First-principles data

a-InGaZnO$_4$, O atom (neighbours Ga at 1.91 Å (which has 4 O), Ga at 1.96 Å (5 O), Ga at 1.97 Å (3 O), In at 2.47 Å (6 O); 3.25 Å from the defect) at an O vacancy (charge 0; the missing O was bonded to 1 Ga and 3 Zn; nearest metals Ga at 1.5 Å, Zn at 1.5 Å, Zn at 2.6 Å, Zn at 2.7 Å and Ga at 3.6 Å); r2SCAN ΔSCF (remark: not checked against measurements; a learned potential made the glass); ΔE$_B$(O 1s) with respect to the pristine-film O average: 0.12 eV
rhombohedral PZT 50/50 (Pb$_2$ZrTiO$_6$) (space group #160), Ga substituting for Pb (GaPb), Wyckoff 3a site, 9-fold coordinated by O, mean neighbour distance 2.77 Å; r2SCAN with HSE06 band edges (remark: this method missed its lab check on levels); zero-phonon line energy E$_{ZPL}$ for capture of a hole by the defect with charge -1: 2.21 eV; relaxation energy E$_{rel}$ (hole capture, initial charge -1): 1.43 eV; average phonon energy for hole capture in charge state -1: 32 meV; lower-bound estimate of the Huang–Rhys parameter S for hole trapping in charge state -1: 44.2; classical barrier ΔE$_b$ for non-radiative hole capture in the -1 charge state: 0.10 eV; PL band width W(300 K) for hole capture by the -1 state: 0.68 eV